Calculated properties

Q: What does PBEsol give for MnRh2Al (space group Fm-3m)?
A: The heat of formation is -0.6 eV/atom.

Q: What does DD-r²SCANH+SOC give for In2GaAl2As5 (space group I-4m2) (in the In2GaAl2P5 lattice)?
A: The calculated E_gap is 1.9 eV.

Task: estimate the vdW-DF3-opt2 result for AgBiSTe (space group R3m).
Answer: calculated E_gap 0.4 eV

Task: estimate the r²SCAN+D4 result for ordered Mg0.4Cd0.6Te (space group I-4m2) ([100] axis strained uniaxially by +2.4%).
Answer: V/N 34 Å^3/atom